crystal  case  theory  remark  ΔE_elec of reaction [eV]  reaction free energy at 200 °C with each gas at 1 bar [eV]  reaction free energy at 300 °C with each gas at 1 bar [eV]  reaction free energy at 400 °C with each gas at 1 bar [eV]
reaction Ni(dmap)2(g) + Si2H6(g) → Ni(s) + 2 SiH3OCH(CH2N(CH3)2)(CH3)(g)  dmap: 1-dimethylamino-2-propoxide  optB88-vdW//rev-vdW-DF2  this method missed its lab check, putting depositions too far uphill  -2.22  -2.38  -2.42  -2.46